With HSE, we obtain for a nearest-neighbor F$_{O}$–N$_{O}$ pair in rhombohedral perovskite AlLaO$_3$ (remark: the host may rearrange around F_O–N_O(+3); the host may rearrange around N_O(+2)) a binding energy (positive means attraction) for (F$_{O}$-N$_{O}$)$^{•••}$ formed from F$_{O}^{•}$ + N$_{O}^{••}$ of -0.16 eV.